CrTa2Ti (P4/mmm, No. 123) was studied in PBEsol, where its enthalpy of formation equals 0.05 eV/atom.

Within SCAN, Ag5Pt (P-6m2, No. 187) (remark: doubtful: it includes the strain energy of another functional's geometry) is found to have an enthalpy of formation of -0.01 eV/atom.

CaTe (P6_3/mmc, No. 194) (ε = +1.5% along [1-100], all other strain components zero) was studied in HSE06, where its calculated direct band gap equals 2.917 eV.

Within r2SCAN, K2TaNbO6 (Imm2) (+2% biaxial strain in the (010) plane, other dimensions held) is found to have an ε(0) of 62.9. In experiments on KTa0.50Nb0.50O3 (alloy), the static permittivity is 290 (at 12.5 GHz, 350 nm film on R-plane sapphire, resonant cavity).